crystal  symmetry  case  theory  remark  result
GaAl₄N₅  I4̄, no. 82  +3% [110] uniaxial strain  GW (G0W0 from r2SCAN)  -  calculated minimum vertical band gap 5.163 eV
Nb₆WPd  I4/mmm, no. 139  -  HISS  -  calculated band gap 0.00 eV
Ni₅GaP  P4/mmm, no. 123  same cell size and shape as Pd₅GaP  AM05  -  calculated band gap 0.00 eV
Ga4SiC4  P63mc  +1.5% biaxial strain in the (0001) plane  GLLB-SC  -  directional harmonic mean hole mass ⟨1/mh*⟩⁻¹ 0.465 m0
Mg₂AgAu₃Hg₁₀  Cm, no. 8  same cell size and shape as Mg₂AgAu₃Zn₁₀  PBEsol  doubtful  N(E) within ~0.4 eV of EF 0.233 states/eV per atom
WZnAl₂  I4̄m2, no. 119  -  vdW-DF-cx  -  enthalpy of formation -0.08 eV atom⁻¹
ytterbium oxysulfide  P3̄m1, no. 164  under 3 GPa  r2SCAN-L  doubtful  effective mass of electrons 0.68 m0
Sc₄Sb₂PS  P4/mmm, no. 123  same cell size and shape as Sc₄Sb₂PSe  r2SCAN  -  N(E) within ~0.2 eV of EF 0.277 states/eV per atom